Simulation summary

MACE-MPA-0 (machine-learned potential) run on BaIn2Ir4Sn4 [I-42m] finished: lowest optical phonon at the zone centre (negative if imaginary) = 52.63 cm⁻¹
DFT (PBEsol) run on Ag2Cu7 [P-31m] finished: lowest optical phonon at the zone centre (negative if imaginary) = 78.84 cm⁻¹
PET-OMAD-S (machine-learned potential) run on LaBiTe [Pnma] finished: lowest optical phonon at the zone centre (negative if imaginary) = 36.16 cm⁻¹
DFT (PBEsol) run on GdCuIn [P-62m] finished: lowest optical phonon at the zone centre (negative if imaginary) = 79.48 cm⁻¹
SevenNet-0+D3(BJ) (machine-learned potential) run on K2AuCoO4 [Amm2] finished: lowest optical phonon at the zone centre (negative if imaginary) = 79.67 cm⁻¹
MACE-MPA-0 (machine-learned potential) run on Sr2Zn2GeSn [P-6m2] finished: lowest optical phonon at the zone centre (negative if imaginary) = 44.07 cm⁻¹
DFT (PBEsol) run on Cs2CaI4 [I4/mmm] finished: lowest optical phonon at the zone centre (negative if imaginary) = 13.28 cm⁻¹
rVV10 run on TaMoS2Te2 [Pm] finished: lowest optical phonon at the zone centre (negative if imaginary) = 18.46 cm⁻¹
MACE-MPA-0 (machine-learned potential) run on Ti2V2Mn [I4/mmm] finished: lowest optical phonon at the zone centre (negative if imaginary) = 90.45 cm⁻¹
PET-MAD-S 1.6 (machine-learned potential) run on Ra2ZnBi2 [Ibam] finished: lowest optical phonon at the zone centre (negative if imaginary) = 45.89 cm⁻¹
DFT (PBEsol) run on FePdSb4 [P21/c] finished: lowest optical phonon at the zone centre (negative if imaginary) = 54.52 cm⁻¹
DFT (PBEsol) run on AgInSTe [Cc] finished: lowest optical phonon at the zone centre (negative if imaginary) = 31.32 cm⁻¹
PET-OMat-S (machine-learned potential) run on TiCoNi2Si2 [P21/m] finished: lowest optical phonon at the zone centre (negative if imaginary) = 112.9 cm⁻¹
DFT (PBEsol) run on NbPd4 [I4/m] finished: lowest optical phonon at the zone centre (negative if imaginary) = 137.5 cm⁻¹
PET-OMAD-S (machine-learned potential) run on MgGeN2 [I-42d] finished: lowest optical phonon at the zone centre (negative if imaginary) = 244.7 cm⁻¹
SevenNet-0 (machine-learned potential) run on Mg2HfZr3N6 [C2/m] finished: lowest optical phonon at the zone centre (negative if imaginary) = 101.8 cm⁻¹
DFT (PBEsol) run on Pt5In2 [Cccm] finished: lowest optical phonon at the zone centre (negative if imaginary) = 32.65 cm⁻¹
DFT (PBEsol) run on ScPdNiGa [F-43m] finished: lowest optical phonon at the zone centre (negative if imaginary) = 109.5 cm⁻¹
DFT (PBEsol) run on VPd [P4/mmm] finished: lowest optical phonon at the zone centre (negative if imaginary) = 170.0 cm⁻¹
DFT (PBEsol) run on Sc2NiAl4Ge2 [I4/mmm] finished: lowest optical phonon at the zone centre (negative if imaginary) = 86.70 cm⁻¹
DFT (PBEsol) run on SrPt2GaGe [P4/nmm] finished: lowest optical phonon at the zone centre (negative if imaginary) = 42.56 cm⁻¹
DFT (PBEsol) run on Ni2AuIn4 [R-3m] finished: lowest optical phonon at the zone centre (negative if imaginary) = 74.89 cm⁻¹
PET-OMat-S (machine-learned potential) run on ZrNiSi [I4/mmm] finished: lowest optical phonon at the zone centre (negative if imaginary) = 146.6 cm⁻¹
PET-MAD-S 1.6 (machine-learned potential) run on ScTi2Zn6 [P6/mmm] finished: lowest optical phonon at the zone centre (negative if imaginary) = 88.81 cm⁻¹